Formula; Space group; System; Method; Ionization potential [eV]
CrNaF6(001) surface; Fm-3m, No. 225; 4.1 Å film; r²SCAN+rVV10; 8.04